DFT results

La2AlGaO6 (space group R-3)
functional: vdW-DF3-opt2
remark: doubtful: the cell and its end members may not have kept one structure
alloy formation enthalpy from the R-3c parent compounds LaAlO₃ and LaGaO₃: 4.014 meV per atom